{"compound": "monoclinic CoPt2", "space_group": "C2/m, #12", "method": "DFT (r2SCAN)", "density [g/cm³]": 17.60, "energy above competing phases [meV/atom]": 69, "cohesive energy [eV/atom]": 5.45, "states at Fermi level [per eV per atom]": 0.73}
{"compound": "monoclinic NaSrSiTe3(110) surface", "space_group": "C2/m, #12", "method": "DFT (r2SCAN)", "surface energy [J/m2]": 0.3}
{"compound": "cubic KBaYH6", "space_group": "F-43m, #216", "method": "DFT (r2SCAN)", "formation energy [eV/atom]": -0.3}
{"compound": "monoclinic NaLiNd7Al3O16", "space_group": "Cm, #8", "method": "DFT (r2SCAN)", "shear modulus [GPa]": 92, "Young's modulus [GPa]": 231}